DFT results

r2SCAN predicts that GeSi2N4 [Pm] (uniaxial strain ε = -3% along [010]) has a calculated lowest direct bandgap of 4.363 eV. rev-vdW-DF2 gives CaHfFe4 [F-43m] (remark: doubtful: it includes the strain energy of another functional's geometry) a formation energy per atom of 0.0 eV/atom. PBEsol gives Sr2HfTiO6 [P4/mmm] (uniaxial strain ε = +1.5% along [110]) an average Poisson strain of -0.292 %. B3LYP predicts that FeTeSe [Pmn21] (-0.75% uniaxial strain along [010]) has a calculated lowest direct bandgap of 1.979 eV. SCAN predicts that Ge2Si [C2/m] has a calculated lowest direct bandgap of 1.287 eV. PBEsol gives Ce2TiO6 [P-3m1] a calculated density of 6.619 g/cm^3, an average nearest-neighbor distance of 2.160 Å, a lattice constant a of 3.757 Å, a lattice constant c of 8.701 Å and an average Ti-site bond length (8 nearest neighbors) of 2.153 Å. PBEsol gives NaAgHgO2 [I4mm] (remark: doubtful) a min. Hg–1NN distance of 1.998 Å and a maximum first-shell bond length around mercury of 2.050 Å. GLLB-SC predicts that AlB2P2Sb [P3m1] has a calculated energy gap of 0.8 eV.